Calculated properties

Calculations on TeS (C2) with HSE06+D3(BJ) yield a formation energy of -0.01 eV per atom.